Simulation summary

| formula | symmetry | system | theory | remark | result |
|---|---|---|---|---|---|
| MgCd$_{2}$Se$_{3}$ | Imm2, No. 44 | neutral cadmium vacancy, 30-atom cell | DFT-PBEsol | doubtful | net spin magnetisation per cell 0.203 μ_B; largest local magnetic moment (spin contribution) 0.036 μ_B |
| Zr$_{3}$TiMo$_{2}$N$_{6}$ | P-1, No. 2 | neutral nitrogen vacancy (next to 2 Mo, 1 Ti and 3 Zr), 36-atom cell | MS-B86bl | - | DOS within ~0.4 eV of E$_{F}$ 0.395 states/eV per atom |